## wurtzite-type GaN with indium substituted on 4.17% of the cation sites, stress-free, one quasi-random Ga46In2N48 cell, single domain
r2SCAN+rVV10 results
remark: not checked against measurements
piezoelectric stress constant e33: 0.82 C m⁻²
piezoelectric stress constant e31: -0.45 C m⁻²
piezoelectric stress constant e15: -0.32 C m⁻²
e31,f piezoelectric coefficient of a substrate-clamped film: -0.66 C m⁻²

## amorphous In-Ga-Zn oxide (In:Ga:Zn = 5:1:3), In atom (bonded to 6 O; 3.48 Å from the defect) at an O vacancy holding one H (charge -1; as H on metal; the missing O was bonded to 1 Ga and 2 Zn; nearest metals In at 1.6 Å, In at 1.8 Å, Zn at 1.9 Å, Zn at 3.5 Å and In at 3.6 Å)
r2SCAN meta-GGA results
remark: not checked against measurements; a learned potential made the glass; it may ionize in a larger cell; metals trap two of the electrons, and in HSE06 such forms are almost never as stable as charge +1; without the cell's charged background, about 0.2 eV higher per unit of positive charge; with the core hole its sign may differ
initial-state In 1s core-level binding energy shift relative to the In average in the defect-free film: -0.14 eV
change in the atom's initial-state In 1s binding energy on introducing the defect: -0.06 eV